DFT results

Al5CuRh4 [P4/mmm, no. 123] by PET-OMat-S (machine-learned potential) -> ΔHf -0.91 eV per atom